{"formula": "Sc2Ti2Ge2N", "sg": "I4/mmm", "case": "(100) face, 10.0 Å film", "xc": "vdW-DF2", "remark": "doubtful: it includes the strain energy of another functional's geometry", "surface energy γ [J/m2]": 1.33}